According to DFT-HSE06, lithium titanyl arsenate (LiTiO(AsO$_4$)) (#62) has a calculated band gap of 5.2 eV.
At the DFT-r2SCAN level, lanthanum platinum copper phosphide (La$_2$Pt$_4$CuP$_3$) (#115) shows a reflectance (450 nm) of 42 %, a reflectance (550 nm) of 45 %, a reflectance (633 nm) of 45 % and a reflectance (650 nm) of 45 %.